Computed values

In₃P₂As (No. 156) by DFT-PBE => compression modulus 53 GPa
Fe₂CoPd (No. 123), -0.5% biaxial strain parallel to (001) by DFT-PBEsol => cell volume per atom 12.2 Å³/atom
La₃ScGe₃ (No. 187), 4.5 GPa by LAK (remark: doubtful) => density of states N(E) averaged over approximately EF ± 0.2 eV 0.260 states/eV per atom
VNbS4 (Cmmm), at 8 GPa by DFT (LDA) => density of states N(E) averaged over approximately EF ± 0.2 eV 0.602 states/eV per atom